First-principles data

We ran r²SCAN on Cs2MgF4 (space group I4/mmm) and found that its energy of formation is -3.3 eV per atom.

We ran GGA-PBEsol on Dy$_{2}$SiTe (space group R3m, no. 160) and found that its energy of formation is -1.1 eV per atom.

We ran r²SCAN on the cerium iridium silicide Ce$_{2}$Ir$_{3}$Si$_{5}$ (space group Ibam, no. 72) and found that its energy of formation is -1.0 eV per atom.

When the cesium manganese nitride CsMnN (space group P4/nmm, no. 129) is calculated with r²SCAN, the energy of formation is -0.3 eV per atom.

When Nb3Cu2As4 (space group P-3m1) is calculated with r²SCAN, the energy of formation is -0.4 eV per atom.

We ran r²SCAN on the europium rhodium carbide EuRhC$_{2}$ (space group Amm2, no. 38) and found that its energy of formation is -0.3 eV per atom.

When the thallium mercury oxide Tl$_{2}$Hg$_{3}$O$_{4}$ (space group C2/c, no. 15) is calculated with r2SCAN+rVV10, the energy of formation is -0.5 eV per atom.

We ran HSE06 on the thorium protactinium oxide Th$_{3}$PaO$_{8}$ (space group R$\bar{3}$m, no. 166) and found that its energy of formation is -4.0 eV per atom.

When CsLi4GaO4 (space group C2221) is calculated with GGA-PBE, the energy of formation is -1.8 eV per atom.

We ran r²SCAN on ScTi2MnRu4 (space group I41/amd) and found that its energy of formation is -0.6 eV per atom.

When the calcium copper nitride CaCuN (space group P4/mmm, no. 123) is calculated with r²SCAN, the energy of formation is -0.6 eV per atom.

When the manganese oxide Mn$_{3}$O$_{8}$ (space group P$\bar{3}$, no. 147) is calculated with r2SCAN+U, the energy of formation is -1.1 eV per atom.